DFT results

formula	space group	system	theory	mean distance from C to 2 O neighbours (for the defect's C) [Å]	mean distance from Si to 2 O neighbours (for the defect's Si) [Å]
monoclinic HfO2	P2_1/c	Si_{Hf}–C_{O} pair, charge state +4, 3-fold coordinated O site, C1 symmetry	RPBE at r²SCAN's lattice	1.288	1.749